When tetragonal Mn-Fe-Ni compound MnFeNi6 [P4/mmm] (+1.6% [001] uniaxial strain) is calculated with WC, the N(E) within ~0.2 eV of EF is 0.757 states/eV per atom, the spin polarisation of the electronic states near the Fermi level is -36.70 % and the maximum local spin moment is 3.295 μB.

In the lab, GeO2 (quartz type, P3121) shows a formation enthalpy of -131.7 kcal/mol, or -1.904 eV/atom. When orthorhombic germania [Ima2] is calculated with MACE-MPA-0+D3(BJ) (machine-learned potential), the E_form is -1.78 eV atom⁻¹.

We ran PBEsol on tetragonal Ti-Ru-Ir-Al compound TiRuIrAl [P4mm] (remark: doubtful) and found that its C44 is 123.0 GPa, its isotropic Poisson ratio (VRH) is 0.276, its polycrystalline P-wave velocity is 6.072 km/s, its polycrystalline transverse sound velocity is 3.376 km/s and its Debye temperature from elastic wave velocities is 466.4 K.

We ran r²SCAN on tetragonal Pd3Ni4Ge4Si [I4mm] (biaxial ε∥ = +2%, (001) plane) and found that its out-of-plane strain normal to (001) is -1.657 %.

When orthorhombic Ta3VC4 (tantalum vanadium carbide) [Pmmm] (constrained to the Ta3NbC4 lattice) is calculated with LDA, the N(E) within ~0.2 eV of EF is 0.405 states/eV per atom.

When monoclinic ordered Mg0.2Zn0.8O [C2/m] (+2.25% [001] uniaxial strain) is calculated with r²SCAN, the mean atomic volume is 9.7 Å³/atom.

We ran LDA on a 2D slab of Mn2AsPS6 and found that its maximum local spin moment is 1.893 μB.

When Al2PAs [Cm] is calculated with PBE, the hole conductivity effective mass (directional harmonic mean) is 0.293 m0.

We ran PBE on tetragonal ordered InCl0.75Br0.25 [P4/mmm] (remark: doubtful: it includes the strain energy of another functional's geometry) and found that its E_form is -0.80 eV atom⁻¹.

We ran r²SCAN on TaO2Br [P4/mmm] and found that its E_form is -2.35 eV atom⁻¹.

When orthorhombic VTiGe2 (vanadium titanium germanide) [Amm2] (constrained to the HfTiGe2 lattice) is calculated with r²SCAN, the N(E) within ~0.2 eV of EF is 0.731 states/eV per atom and the average Fermi velocity is 3.064 10⁵ m/s.

When TaMoW2 [P2/m] is calculated with AM05 (remark: doubtful: it includes the strain energy of another functional's geometry), the E_form is -0.09 eV atom⁻¹.

When cubic Ca-Ta-Fe compound CaTaFe4 [F-43m] (biaxial ε∥ = +1%, (001) plane) is calculated with PBEsol, the mean atomic volume is 13.7 Å³/atom.

When tetragonal ordered HgS0.5Se0.5 [P-4m2] is calculated with PET-OMAD-S (machine-learned potential), the mean atomic volume is 27.0 Å³/atom.

When orthorhombic ordered Si0.5Ge0.25Sn0.25 [Pmma] (+0.8% [100] uniaxial strain) is calculated with SevenNet-0 (machine-learned potential), the ΔE vs. the undeformed cell is 0.268 meV/atom and the σ (uniaxial, tension positive) is 0.446 GPa.

We ran optB88-vdW on In2TeSe [R3m] and found that its C44 is 12.02 GPa.